Task: estimate the r2SCAN result for Ti2AuGa [P4/mmm].
Answer: formation energy from the elements -0.51 eV per atom

Task: estimate the r2SCAN+U result for Ni6Fe2O9 [P-31m, trigonal].
Answer: volume 9.7 Å^3/atom

Task: estimate the r2SCAN result for Ti2TaB6 [P6/mmm, hexagonal] (plane: (0 0 1), along: 1 0 0).
Answer: (001)[100] ideal shear strength 44.4 GPa and shear strain corresponding to the ideal shear strength 30 %

Task: estimate the r2SCAN+rVV10 result for MoSbO5 [Cc].
Answer: formation energy from the elements -1.77 eV per atom

Task: estimate the r2SCAN result for the (201) surface of Ti4VNi2Cu [P4/mmm].
Answer: γ_surf 1.95 J m⁻²

Q: What does r2SCAN give for Sr3Sc3Sb4 [C2/m, monoclinic]?
A: The formation energy from the elements is -1.10 eV per atom.

Task: estimate the r2SCAN+rVV10 result for AgNiPS4 [P1].
Answer: net magnetization 0.00 μ_B/atom

Task: estimate the r2SCAN result for La2NbAg [P4/nmm].
Answer: crystal density 6.91 g/cm³, energy above the lowest-energy combination of other phases 150 meV atom⁻¹, energy of cohesion 4.28 eV per atom and DOS at the Fermi level 0.97 per eV per atom

Task: estimate the r2SCAN+rVV10 result for Ba2(AsO4)F [Pbcm, orthorhombic].
Answer: crystal density 5.11 g/cm³, energy above the lowest-energy combination of other phases 28 meV atom⁻¹ and energy of cohesion 5.34 eV per atom

Q: What does r2SCAN give for GeMoO5 [P4/n]?
A: The net magnetization is 0.00 μ_B/atom.

Task: estimate the r2SCAN+rVV10 result for LiBaCuGeSe4 [I-4, tetragonal].
Answer: volume 24.9 Å^3/atom

Q: What does r2SCAN give for Ni2Pd5Sb [I4/mmm, tetragonal]?
A: The volume is 14.6 Å^3/atom.

Q: What does r2SCAN+U give for BeMnO2 [P41212, tetragonal]?
A: The volume is 9.8 Å^3/atom.

Task: estimate the r2SCAN result for Hf2Mn4AuGa2C3 [Cmcm].
Answer: volume 12.9 Å^3/atom

Q: What does r2SCAN+rVV10 give for MnGaAlTe3Se [P3m1, trigonal]?
A: The maximum local moment m_max is 4.31 Bohr magnetons, the magnetisation μ0M is 0.00 T, the absolute value of the spin polarization at EF is 0.00 % and the energy of the lowest non-ferromagnetic order relative to the ferromagnetic state is -25 meV per magnetic atom.

Q: What does r2SCAN give for PdTaBO6 [C2/c, monoclinic]?
A: The computed bandgap energy is 0.72 eV.